Computed values

We ran r2SCAN+rVV10 on monoclinic HfO2 of space group P21/c doped with Y (3.12% of cation sites) and Gd (3.12% of cation sites), compensated by vacancies on 1.56% of O sites (no applied stress, one SQS realization with cell contents Hf30YGdO63) (remark: not checked against measurements) and found that its shortest edge of the pseudocubic cell is 5.112 Å, its middle edge of the pseudocubic cell is 5.203 Å and its longest edge of the pseudocubic cell is 5.276 Å.
We ran LDA on antipolar orthorhombic (Pbca) HfO2 doped with 3.12 cat.% Pb, charge-compensated by oxygen vacancies on 1.56% of the O sites (no applied stress, one SQS realization with cell contents Hf31PbO63) (remark: not checked against measurements) and found that its shortest edge of the pseudocubic cell is 4.943 Å, its middle edge of the pseudocubic cell is 5.021 Å and its longest edge of the pseudocubic cell is 5.191 Å.
We ran r2SCAN+rVV10 on P21/c Hf0.5Zr0.5O2 (film constrained in plane to the (011) net of the polar phase, biaxially strained by +2%, own lowest-energy orientation, alloy modeled by one Hf16Zr16O64 SQS) (remark: not checked against measurements) and found that its shortest edge of the pseudocubic cell is 4.917 Å, its middle edge of the pseudocubic cell is 5.030 Å and its longest edge of the pseudocubic cell is 5.355 Å.
When polar orthorhombic (Pca21) ZrO2 with Y on 6.25% of the cation sites and compensating vacancies on 1.56% of the O sites (film constrained in plane to the (001) net of the polar phase, biaxially strained by -3%, own lowest-energy orientation, alloy modeled by one Zr30Y2O63 SQS) is calculated with r2SCAN+rVV10 (remark: not checked against measurements), the shortest edge of the pseudocubic cell is 4.924 Å, the middle edge of the pseudocubic cell is 5.122 Å and the longest edge of the pseudocubic cell is 5.343 Å.
When the tetragonal polymorph of Hf0.5Zr0.5O2 (P42/nmc) with 3.12% of its cation sites taken by In and 3.12% by Ta (no applied stress, one SQS realization with cell contents Hf15Zr15InTaO64) is calculated with r²SCAN (remark: not checked against measurements), the shortest edge of the pseudocubic cell is 5.076 Å, the middle edge of the pseudocubic cell is 5.077 Å and the longest edge of the pseudocubic cell is 5.225 Å.
When antipolar orthorhombic Pbca Hf0.5Zr0.5O2 with cation fractions of 12.5% indium and 12.5% niobium (no applied stress, one SQS realization with cell contents Hf12Zr12In4Nb4O64) is calculated with LDA (remark: not checked against measurements), the shortest edge of the pseudocubic cell is 4.957 Å, the middle edge of the pseudocubic cell is 5.015 Å and the longest edge of the pseudocubic cell is 5.184 Å.
We ran PBEsol on oxygen-deficient monoclinic ZrO2 (P21/c) with La at a cation fraction of 12.5%, compensating vacancies at 3.12% of the oxygen positions and plane-by-plane dopant filling of contiguous cation planes normal to the polar cell's b axis (Zr28La4O62 supercell, zero stress) (remark: not checked against measurements) and found that its shortest edge of the pseudocubic cell is 5.204 Å, its middle edge of the pseudocubic cell is 5.236 Å and its longest edge of the pseudocubic cell is 5.330 Å.
When Al-doped, O-deficient tetragonal ZrO2 (P42/nmc) with Al on 6.25% of cation sites and compensating vacancies on 1.56% of O sites (film constrained in plane to the (111) net of the polar phase, biaxially strained by -2%, own lowest-energy orientation, alloy modeled by one Zr30Al2O63 SQS) is calculated with r2SCAN+rVV10 (remark: not checked against measurements), the shortest edge of the pseudocubic cell is 5.053 Å, the middle edge of the pseudocubic cell is 5.061 Å and the longest edge of the pseudocubic cell is 5.211 Å.
We ran r2SCAN+rVV10 on Ca-doped m-Hf0.5Zr0.5O2 (P21/c), 3.12 cat% Ca, with 1.56% compensating O vacancies (film constrained in plane to the (111) net of the polar phase, biaxially strained by +3%, own lowest-energy orientation, alloy modeled by one Zr16Hf15CaO63 SQS) (remark: not checked against measurements) and found that its shortest edge of the pseudocubic cell is 4.989 Å, its middle edge of the pseudocubic cell is 5.154 Å and its longest edge of the pseudocubic cell is 5.347 Å.
We ran r²SCAN on non-polar orthorhombic (Pbcn) HfO2 with Al on 6.25% of the cation sites and compensating vacancies on 1.56% of the O sites, with the dopants filling adjacent cation planes in turn, normal to the polar phase's b axis (Hf30Al2O63 supercell, zero stress) (remark: not checked against measurements) and found that its shortest edge of the pseudocubic cell is 4.890 Å, its middle edge of the pseudocubic cell is 5.191 Å and its longest edge of the pseudocubic cell is 5.695 Å.
We ran r²SCAN on Ti-doped antipolar orthorhombic Pbca HfO2 with 6.25% of the cation sites occupied by Ti (film constrained in plane to the (111) net of the polar phase, biaxially strained by 0%, own lowest-energy orientation, alloy modeled by one Hf30Ti2O64 SQS) (remark: not checked against measurements) and found that its shortest edge of the pseudocubic cell is 4.995 Å, its middle edge of the pseudocubic cell is 5.051 Å and its longest edge of the pseudocubic cell is 5.226 Å.
When Be-doped m-Hf0.5Zr0.5O2 (P21/c), 3.12 cat% Be, with 1.56% compensating O vacancies (film constrained in plane to the (001) net of the polar phase, biaxially strained by -2%, own lowest-energy orientation, alloy modeled by one Zr16Hf15BeO63 SQS) is calculated with r²SCAN (remark: not checked against measurements), the shortest edge of the pseudocubic cell is 4.948 Å, the middle edge of the pseudocubic cell is 5.156 Å and the longest edge of the pseudocubic cell is 5.378 Å.
When Ti-doped Pbcn HfO2 (18.8 cat.% Ti) (no applied stress, one SQS realization with cell contents Hf26Ti6O64) is calculated with LDA (remark: not checked against measurements), the shortest edge of the pseudocubic cell is 4.818 Å, the middle edge of the pseudocubic cell is 5.085 Å and the longest edge of the pseudocubic cell is 5.605 Å.
We ran r²SCAN on the tetragonal polymorph of HfO2 (P42/nmc) with 6.25% of its cation sites taken by Y and 6.25% by Ta (film constrained in plane to the (001) net of the polar phase, biaxially strained by -2%, own lowest-energy orientation, alloy modeled by one Hf28Y2Ta2O64 SQS) (remark: not checked against measurements; the tetragonal cell is distorted, and is tetragonal only on average) and found that its shortest edge of the pseudocubic cell is 4.941 Å, its middle edge of the pseudocubic cell is 5.150 Å and its longest edge of the pseudocubic cell is 5.287 Å.
When K-doped m-ZrO2 (P21/c), 6.25 cat% K, with 4.69% compensating O vacancies (no applied stress, one SQS realization with cell contents Zr30K2O61) is calculated with LDA (remark: not checked against measurements), the shortest edge of the pseudocubic cell is 5.072 Å, the middle edge of the pseudocubic cell is 5.200 Å and the longest edge of the pseudocubic cell is 5.271 Å.
When Sc-doped m-ZrO2 (P21/c), 6.25 cat% Sc, with 1.56% compensating O vacancies (film constrained in plane to the (001) net of the polar phase, biaxially strained by -2%, own lowest-energy orientation, alloy modeled by one Zr30Sc2O63 SQS) is calculated with PBEsol (remark: not checked against measurements), the shortest edge of the pseudocubic cell is 4.949 Å, the middle edge of the pseudocubic cell is 5.141 Å and the longest edge of the pseudocubic cell is 5.373 Å.
When (Sc, Nb) co-doped monoclinic ZrO2 (P21/c) with 3.12% Sc and 3.12% Nb on the cation sites (no applied stress, one SQS realization with cell contents Zr30ScNbO64) is calculated with PBEsol (remark: not checked against measurements), the shortest edge of the pseudocubic cell is 5.120 Å, the middle edge of the pseudocubic cell is 5.203 Å and the longest edge of the pseudocubic cell is 5.289 Å.
When antipolar orthorhombic (Pbca) HfO2 doped with 6.25 cat.% Nd, charge-compensated by oxygen vacancies on 1.56% of the O sites (no applied stress, one SQS realization with cell contents Hf30Nd2O63) is calculated with r2SCAN+rVV10 (remark: not checked against measurements), the shortest edge of the pseudocubic cell is 5.034 Å, the middle edge of the pseudocubic cell is 5.084 Å and the longest edge of the pseudocubic cell is 5.244 Å.
When cerium-doped HfO2 in the polar Pca2_1 phase, Ce on 6.25% of cation sites (film constrained in plane to the (001) net of the polar phase, biaxially strained by +2%, own lowest-energy orientation, alloy modeled by one Hf30Ce2O64 SQS) is calculated with PBEsol (remark: not checked against measurements), the shortest edge of the pseudocubic cell is 4.983 Å, the middle edge of the pseudocubic cell is 5.146 Å and the longest edge of the pseudocubic cell is 5.352 Å.
We ran PBEsol on monoclinic (P21/c) ZrO2 with Ce on 6.25% of the cation sites (clamped to the polar phase's (001) plane at +1% biaxial strain, in its own lowest orientation, one quasi-random Zr30Ce2O64 cell) (remark: not checked against measurements) and found that its shortest edge of the pseudocubic cell is 5.128 Å, its middle edge of the pseudocubic cell is 5.267 Å and its longest edge of the pseudocubic cell is 5.326 Å.
We ran PBEsol on antipolar orthorhombic (Pbca) ZrO2 with uncompensated vacancies on 3.12% of the O sites (stress-free, Zr32O62 cell) (remark: not checked against measurements) and found that its shortest edge of the pseudocubic cell is 5.022 Å, its middle edge of the pseudocubic cell is 5.052 Å and its longest edge of the pseudocubic cell is 5.248 Å.
We ran PBEsol on polar orthorhombic (Pca21) HfO2 with Mg on 3.12% of the cation sites and compensating vacancies on 1.56% of the O sites (film constrained in plane to the (111) net of the polar phase, biaxially strained by 0%, own lowest-energy orientation, alloy modeled by one Hf31MgO63 SQS) (remark: not checked against measurements) and found that its shortest edge of the pseudocubic cell is 5.022 Å, its middle edge of the pseudocubic cell is 5.050 Å and its longest edge of the pseudocubic cell is 5.223 Å.
We ran PBEsol on monoclinic (P21/c) ZrO2 with Al on 6.25% of the cation sites and W on 3.12% of the cation sites (stress-free, one quasi-random Zr29Al2WO64 cell) (remark: not checked against measurements) and found that its shortest edge of the pseudocubic cell is 5.103 Å, its middle edge of the pseudocubic cell is 5.158 Å and its longest edge of the pseudocubic cell is 5.305 Å.
We ran PBEsol on the antipolar Pbca phase of ZrO2 with 3.12% of the cations replaced by Gd, another 3.12% by Ga and 1.56% of the O atoms removed for charge compensation (no applied stress, one SQS realization with cell contents Zr30GdGaO63) (remark: not checked against measurements) and found that its shortest edge of the pseudocubic cell is 5.032 Å, its middle edge of the pseudocubic cell is 5.086 Å and its longest edge of the pseudocubic cell is 5.245 Å.
When P42/nmc tetragonal Hf0.5Zr0.5O2:N (6.25% of anion sites) with charge-compensating V_O (3.12% of O sites) (no applied stress, one SQS realization with cell contents Hf16Zr16O58N4) is calculated with r2SCAN+rVV10 (remark: not checked against measurements), the shortest edge of the pseudocubic cell is 5.079 Å, the middle edge of the pseudocubic cell is 5.080 Å and the longest edge of the pseudocubic cell is 5.144 Å.
We ran r²SCAN on antipolar orthorhombic (Pbca) HfO2 doped with 3.12 cat.% Co, charge-compensated by oxygen vacancies on 1.56% of the O sites (no applied stress, one SQS realization with cell contents Hf31CoO63) (remark: not checked against measurements) and found that its shortest edge of the pseudocubic cell is 5.003 Å, its middle edge of the pseudocubic cell is 5.072 Å and its longest edge of the pseudocubic cell is 5.223 Å.
When the antipolar Pbca phase of ZrO2 with 6.25% of the cations replaced by Al, another 6.25% by Sc and 3.12% of the O atoms removed for charge compensation (no applied stress, one SQS realization with cell contents Zr28Al2Sc2O62) is calculated with r2SCAN+rVV10 (remark: not checked against measurements), the shortest edge of the pseudocubic cell is 5.033 Å, the middle edge of the pseudocubic cell is 5.065 Å and the longest edge of the pseudocubic cell is 5.204 Å.
We ran PBEsol on Fe-doped m-Hf0.5Zr0.5O2 (P21/c), 12.5 cat% Fe, with 3.12% compensating O vacancies (no applied stress, one SQS realization with cell contents Hf14Zr14Fe4O62) (remark: not checked against measurements) and found that its shortest edge of the pseudocubic cell is 5.103 Å, its middle edge of the pseudocubic cell is 5.157 Å and its longest edge of the pseudocubic cell is 5.286 Å.
When tetragonal (P42/nmc) Hf0.5Zr0.5O2 doped with 6.25 at.% Si (cation basis) (film constrained in plane to the (111) net of the polar phase, biaxially strained by +2%, own lowest-energy orientation, alloy modeled by one Hf15Zr15Si2O64 SQS) is calculated with r²SCAN (remark: not checked against measurements; the tetragonal cell is distorted, and is tetragonal only on average), the shortest edge of the pseudocubic cell is 5.059 Å, the middle edge of the pseudocubic cell is 5.149 Å and the longest edge of the pseudocubic cell is 5.236 Å.
We ran r2SCAN+rVV10 on Sr-doped m-HfO2 (P21/c), 6.25 cat% Sr, with 3.12% compensating O vacancies (film constrained in plane to the (001) net of the polar phase, biaxially strained by -2%, own lowest-energy orientation, alloy modeled by one Hf30Sr2O62 SQS) (remark: not checked against measurements) and found that its shortest edge of the pseudocubic cell is 4.921 Å, its middle edge of the pseudocubic cell is 5.153 Å and its longest edge of the pseudocubic cell is 5.374 Å.
We ran PBEsol on Y-doped m-HfO2 (P21/c), 6.25 cat% Y, with 1.56% compensating O vacancies (film constrained in plane to the (001) net of the polar phase, biaxially strained by +3%, own lowest-energy orientation, alloy modeled by one Hf30Y2O63 SQS) (remark: not checked against measurements) and found that its shortest edge of the pseudocubic cell is 5.095 Å, its middle edge of the pseudocubic cell is 5.184 Å and its longest edge of the pseudocubic cell is 5.398 Å.
We ran LDA on Ti-doped antipolar orthorhombic Pbca ZrO2 with 6.25% of the cation sites occupied by Ti (film constrained in plane to the (111) net of the polar phase, biaxially strained by -3%, own lowest-energy orientation, alloy modeled by one Zr30Ti2O64 SQS) (remark: not checked against measurements) and found that its shortest edge of the pseudocubic cell is 4.927 Å, its middle edge of the pseudocubic cell is 4.958 Å and its longest edge of the pseudocubic cell is 5.136 Å.